transition-state theory on r2SCAN+rVV10 run on amorphous SiO2 with 4.1 OH per nm², reaction O-H* + Mn(iPr-amd)2 → O-Mn(iPr-amd)* + HiPr-amd (Mn(iPr-amd)2 = bis(N,N'-diisopropylacetamidinato)manganese), 1.45 nm² cell, gas at 10 Pa (remark: this method missed its lab check on sticking probabilities; an upper limit; no saddle was found; one patch of a glass that a learned potential made; the slab has a lower form) finished: log10 of the net rate per site in s⁻¹, ignoring competing reactions (150 °C) = 4.1, log10 of the net rate per site in s⁻¹, ignoring competing reactions (250 °C) = 4.1, log10 of the net rate per site in s⁻¹, ignoring competing reactions (350 °C) = 4.1, log10 of the net rate per site in s⁻¹, ignoring competing reactions (450 °C) = 4.0
transition-state theory on rev-vdW-DF2//r2SCAN+rVV10 run on clean TiN(100), bis(ethylcyclopentadienyl)ruthenium adsorbed on a full inhibitor layer of butanoic acid (bound by nPrCOOH → C4H7O2* + ½ H2; 5.6 per nm²), less one molecule per cell,, 10 Pa gas pressure, 1.78 nm² cell (remark: not checked against measurements; with estimated vibrations) finished: log10 of the equilibrium fractional coverage by the intact molecule, ignoring reactions (250 °C) = -9.1
transition-state theory on rev-vdW-DF2//r2SCAN+rVV10 run on distorted bare cubic TaN(100) surface, reaction Ru(EtCp)(dmpd) → Ru(EtCp)* + dmpd* (Ru(EtCp)(dmpd) = (2,4-dimethylpentadienyl)(ethylcyclopentadienyl)ruthenium), 10 Pa gas pressure, 1.54 nm² cell (remark: this method missed its lab check on sticking probabilities; a higher saddle may lie on the way; a structure isn't fully relaxed; an unconfirmed saddle; crowded by its periodic images; its electronic state is in doubt; the adsorbed molecule has a nearly broken bond; the ideal slab's distortion is peculiar to this cell; with estimated vibrations) finished: log10 of the net rate per site in s⁻¹, ignoring competing reactions (150 °C) = -6.9, log10 of the net rate per site in s⁻¹, ignoring competing reactions (250 °C) = -3.0, log10 of the net rate per site in s⁻¹, ignoring competing reactions (350 °C) = -0.4, log10 of the net rate per site in s⁻¹, ignoring competing reactions (450 °C) = 1.5
rev-vdW-DF2//r2SCAN+rVV10 run on native-oxide model for ruthenium consisting of a disordered RuO₂ layer on Ru(0001) with 3.8 OH per square nanometre, reaction Ru(chd)(CO)3 → Ru(chd)(CO)2* + CO* (Ru(chd)(CO)3 = tricarbonyl(1,3-cyclohexadiene)ruthenium), in-plane cell area 1.57 nm² (remark: not checked against measurements; its electronic state is in doubt; one patch of a glass that a learned potential made) finished: reaction energy (from the separated reactants to the adsorbed products) = -0.59 eV
transition-state theory on optB88-vdW//r2SCAN+rVV10 run on bare ruthenium(0001), reaction HfCp2Me2 → C12H15Hf* + H* (by C-H scission; HfCp2Me2 = bis(cyclopentadienyl)dimethylhafnium) at a full inhibitor layer of butanal (bound by butanal → C4H7O* + ½ H2; 3.8 per nm²), 10 Pa gas pressure, 1.57 nm² cell (remark: not checked against measurements; the inhibitors move aside, over an unknown barrier; with estimated vibrations) finished: log10 of the rate constant of the reaction from the adsorbed state in s⁻¹ (250 °C) = -4.8
transition-state theory on rev-vdW-DF2//r2SCAN+rVV10 run on bare copper(111), reaction HfCl4 → HfCl3* + Cl* at a full inhibitor layer of phenylphosphonic acid (bound by PhPO3H2 → PC6H6O3* + ½ H2; 4.7 per nm²), 10 Pa gas pressure, 1.48 nm² cell (remark: not checked against measurements; from a constrained structure, not a true saddle; the inhibitors move aside, over an unknown barrier; the top may be a constrained point on the way into the layer; with estimated vibrations) finished: log10 of the rate constant of the reaction from the adsorbed state in s⁻¹ (250 °C) = -20.9
transition-state theory on optB88-vdW//r2SCAN+rVV10 run on bare Pt(111), reaction C4H10O3P* → C4H9O3P + H* at a full inhibitor layer of butylphosphonic acid (bound by BuPO3H2 → PC4H10O3* + ½ H2; 4.8 per nm²), 1.67 nm² cell (remark: r2SCAN+rVV10 missed its lab check on layers' densities and losses; other bonds change too; the reference surface relaxed to a lower form) finished: Arrhenius activation energy of desorption of the gaseous product (250 °C) = 2.53 eV, log10 of the rate constant of desorption of the gaseous product in s⁻¹ (250 °C) = -3.0
transition-state theory on rev-vdW-DF2//r2SCAN+rVV10 run on tungsten (110) surface with an ordered (2×1) oxygen adlayer in three-fold hollows at half-monolayer coverage, reaction Mo(CO)6 → Mo(CO)5* + CO*, 10 Pa gas pressure, 1.13 nm² cell (remark: this method missed its lab check on sticking probabilities) finished: log10 of the reverse rate constant in s⁻¹ (250 °C) = 7.1
transition-state theory on optB88-vdW//r2SCAN+rVV10 run on aminated monoclinic HfO2(001), with 3.8 bridging NH2 and 3.8 bridging OH per nm², reaction N-H* + Ru(tmm)(CO)3 → N-Ru(CO)3(tmm·H)* (Ru(tmm)(CO)3 = tricarbonyl(trimethylenemethane)ruthenium), 1.06 nm² cell, gas at 10 Pa (remark: r2SCAN+rVV10 missed its lab check on sticking probabilities; a lower, reacted state exists; the product can fall back, so it assumes a further step that takes 1 s; the slab has a lower form; with estimated vibrations) finished: log10 of the net rate per site in s⁻¹, ignoring competing reactions (150 °C) = -13.6, log10 of the net rate per site in s⁻¹, ignoring competing reactions (250 °C) = -13.5, log10 of the net rate per site in s⁻¹, ignoring competing reactions (350 °C) = -13.4, log10 of the net rate per site in s⁻¹, ignoring competing reactions (450 °C) = -13.3
transition-state theory on r2SCAN+rVV10 run on Cu2O(100) with 5.6 bridging OH per nm² (a model of copper's native oxide), carrying the product of O-H* + Mo(NtBu)2(NMe2)2 → O-Mo(NtBu)2(NMe2)* + HNMe2, reaction Mo(NtBu)2(NMe2)* + H2 → MoH(NtBu)2* + HNMe2, 10 Pa gas pressure, 1.43 nm² cell (remark: not checked against measurements; a higher saddle may lie on the way; an approximate top, which may be no true saddle) finished: log10 of the net rate per site in s⁻¹, ignoring competing reactions (150 °C) = -6.3, log10 of the net rate per site in s⁻¹, ignoring competing reactions (250 °C) = -4.6, log10 of the net rate per site in s⁻¹, ignoring competing reactions (350 °C) = -3.5, log10 of the net rate per site in s⁻¹, ignoring competing reactions (450 °C) = -2.7
rev-vdW-DF2//r2SCAN+rVV10 run on Si(100)(2×1) saturated with one NH₂/H pair per dimer (all NH₂ on one side of the row), reaction N-H* + MoO2Cl2 → N-MoO2Cl* + HCl, in-plane cell area 1.18 nm² (remark: not checked against measurements; the adsorbed by-product has given its proton to another atom) finished: reaction energy (from the separated reactants to the adsorbed products) = -0.86 eV, desorption energy of the gaseous product = 0.85 eV
rev-vdW-DF2//r2SCAN+rVV10 run on amorphous Al₂O₃ with 7.2 OH per 100 Å² of surface, reaction O-H* + MoF6 → O-MoF5* + HF at a full inhibitor layer of bis(dimethylamino)dimethylsilane (bound by SiMe2(NMe2)2 + H* → SiC4H12N* + C2H7N; 1.8 per nm²), less one molecule per cell,, in-plane cell area 1.11 nm² (remark: not checked against measurements; one patch of a glass that a learned potential made; the slab has a lower form) finished: shift of the transition-state energy by the inhibitor (inhibited less uninhibited surface, each at its best site) = 0.01 eV
rev-vdW-DF2//r2SCAN+rVV10 run on wurtzite-type CoO(0001) surface with a bridging OH coverage of 5.7 nm⁻² (model of the native oxide of Co), reaction Ru(tmm)(CO)3 → C7H5O3Ru* + H* (by C-H scission, and then H2O leaves to the gas; Ru(tmm)(CO)3 = tricarbonyl(trimethylenemethane)ruthenium) at a full inhibitor layer of aniline (bound by aniline + OH* → C6H6N* + H2O; 3.6 per nm²), less one molecule per cell,, in-plane cell area 1.40 nm² (remark: not checked against measurements; an unconfirmed saddle; this method nearly closes the oxide's gap) finished: transition-state energy (relative to the separated reactants) = 0.60 eV, activation barrier (from the adsorbed state) = 1.17 eV, shift of the transition-state energy by the inhibitor (inhibited less uninhibited surface, each at its best site) = 0.27 eV
rev-vdW-DF2//r2SCAN+rVV10 run on bare cobalt(0001), reaction MoCl5 → MoCl4* + Cl* at a full inhibitor layer of butylphosphonic acid (bound by BuPO3H2 → PC4H10O3* + ½ H2; 5.4 per nm²), in-plane cell area 1.47 nm² (remark: not checked against measurements; a surface atom is drawn up, over an unknown barrier; from a constrained structure, not a true saddle; the true top may be higher) finished: transition-state energy (relative to the separated reactants) = 3.73 eV
transition-state theory on HSE06-D3(BJ)//r2SCAN+rVV10 run on amorphous Si₃N₄ surface with 4.3 NH₂ nm⁻² and 4.3 NH nm⁻², reaction C8H18O3P* + H2 → OctPO3H2 + H* at a full inhibitor layer of octylphosphonic acid (bound by OctPO3H2 + NH2* → PC8H18O3* + NH3; 4.3 per nm²), 10 Pa gas pressure, 1.16 nm² cell (remark: r2SCAN+rVV10 missed its lab check on layers' densities and losses; its edge-sharing tetrahedra may be unusually reactive; one patch of a glass that a learned potential made; the slab has a lower form) finished: log10 of the net rate per site in s⁻¹, ignoring competing reactions (150 °C) = -29.0, log10 of the net rate per site in s⁻¹, ignoring competing reactions (250 °C) = -22.8, log10 of the net rate per site in s⁻¹, ignoring competing reactions (350 °C) = -18.6, log10 of the net rate per site in s⁻¹, ignoring competing reactions (450 °C) = -15.6
rev-vdW-DF2//r2SCAN+rVV10 run on bare molybdenum(110), reaction MoO2Cl2 → MoO2Cl* + Cl* at a full inhibitor layer of pinacolborane (bound by HBpin → BC6H12O2* + ½ H2; 2.6 per nm²), less one molecule per cell,, in-plane cell area 1.54 nm² (remark: not checked against measurements) finished: reaction energy (from the separated reactants to the adsorbed products) = -5.21 eV
r2SCAN+rVV10 run on bare Ge(100) in the p(2×2) buckled-dimer reconstruction, reaction Si2H6 → SiH2(SiH3)* + H*, in-plane cell area 1.28 nm² (remark: not checked against measurements) finished: reaction energy (from the separated reactants to the adsorbed products) = -1.52 eV
r2SCAN+rVV10 run on amorphous Si₂N₂O (1.7 NH₂/nm², 3.4 OH/nm², 3.4 NH/nm²), reaction O-H* + Hf(MeCp)2Me(OMe) → O-Hf(MeCp)2(OMe)* + CH4 (Hf(MeCp)2Me(OMe) = methoxo(methyl)bis(methylcyclopentadienyl)hafnium), in-plane cell area 1.18 nm² (remark: one patch of a glass that a learned potential made; the slab has a lower form) finished: Bader charge of the reacting H atom at the transition state = 0.55 e, Bader charge of the reacting Hf atom at the transition state = 2.33 e, Bader charge of the reacting C atom at the transition state = -0.48 e
transition-state theory on r2SCAN+rVV10 run on H/Si₀.₅Ge₀.₅(100)-(2×1) (two H per dimer, one on each atom), reaction Si-H* + SiH3Cl → Si-Cl* + SiH4, 10 Pa gas pressure, 1.22 nm² cell (remark: this method missed its lab check on sticking probabilities; one random arrangement of the alloy; with estimated vibrations) finished: log10 of the net rate per site in s⁻¹, ignoring competing reactions (150 °C) = -16.1, log10 of the net rate per site in s⁻¹, ignoring competing reactions (250 °C) = -12.8, log10 of the net rate per site in s⁻¹, ignoring competing reactions (350 °C) = -10.5, log10 of the net rate per site in s⁻¹, ignoring competing reactions (450 °C) = -8.8
r2SCAN+rVV10 run on 4H-SiC(0001):H (one Si–H bond per topmost Si), reaction Si-H* + Hf(MeCp)2Me(OMe) → Si-Hf(MeCp)2(OMe)* + CH4 (Hf(MeCp)2Me(OMe) = methoxo(methyl)bis(methylcyclopentadienyl)hafnium), in-plane cell area 0.98 nm² (remark: not checked against measurements; on the hexagonally stacked one of this polytype's two terraces) finished: reaction energy (from the separated reactants to the adsorbed products) = 0.12 eV, reaction energy (from the separated reactants to the separated products) = 0.31 eV, desorption energy of the gaseous product = 0.19 eV
transition-state theory on r2SCAN+rVV10 run on a-MoO₃ with 4.1 OH/nm² (Mo native oxide model), reaction [C2H3O2]* + MoO2Cl2 → Cl* + [C2H3O2]MoO2Cl* at a full inhibitor layer of acetic acid (bound by AcOH + OH* → C2H3O2* + H2O; 4.1 per nm²), less one molecule per cell,, 10 Pa gas pressure, 1.46 nm² cell (remark: not checked against measurements; a structure isn't fully relaxed; from a constrained structure, not a true saddle; one patch of a glass that a learned potential made; the product can fall back, so it assumes a further step that takes 1 s; the reference layer relaxed to a lower form; with estimated vibrations) finished: log10 of the net rate per site in s⁻¹, ignoring competing reactions (250 °C) = -7.4, log10 of the net rate per site in s⁻¹, ignoring competing reactions (400 °C) = -8.9, log10 of the net rate per site in s⁻¹, ignoring competing reactions (550 °C) = -9.9